Formula, Case, Theory, Remark, Mean energy of the majority-spin Ga s level in the conduction band (above the valence band edge) [eV], Bottom of the majority-spin Ga s level in the conduction band (above the valence band edge) [eV], Top of the majority-spin Ga s level in the conduction band (above the valence band edge) [eV], Filling of the majority-spin Ga s level in the conduction band [%], Share on Ga of the majority-spin Ga s level in the conduction band [%]
bulk ZnSe (F-43m) in which Ga substitutes for 6.25% of the Zn (N_Ga = 1.4×10²¹ cm⁻³), "periodic array of neutral dopants, at the undoped r2SCAN lattice, no spin-orbit coupling", r2SCAN meta-GGA, not checked against measurements; its carriers are neither clearly free nor bound, 2.16, 1.98, 2.23, 93, 35